As1 Ga3 Sb2(100) in I-4m2, t_film = 8.5 Å
functional: r2SCAN meta-GGA
E_surf: 0.6 J/m²

C1 Si3(11-20) in R3m, t_film = 9.9 Å
functional: Tersoff (force field)
E_surf: 0.9 J/m²

CaCoNiAs2 in I-4m2, (100) surface, 8.0 Å film
functional: GGA-PBEsol
E_surf: 1.1 J/m²

ordered Hf₀.₅Zr₀.₅O₂(010) in Pc, t_film = 10.1 Å
functional: PET-OMat-S (machine-learned potential)
E_surf: 1.7 J/m²

SrCdAlSi2 in P3m1, (11-20) surface, 6.5 Å film
functional: PET-OMat-S (machine-learned potential)
E_surf: 0.6 J/m²

epsilon-iron monosilicide(001) in P2₁3, t_film = 6.6 Å
functional: MACE-MPA-0 (machine-learned potential)
E_surf: 2.1 J/m²

As2 Ba1 Ca2(100) in Cmc2₁, t_film = 6.9 Å
functional: WC
remark: doubtful: it includes the strain energy of another functional's geometry
E_surf: 0.9 J/m²

ordered InP₀.₅As₀.₅(11-20) in R3m, t_film = 4.2 Å
functional: PET-OMAD-S+D3(BJ) (machine-learned potential)
E_surf: 0.7 J/m²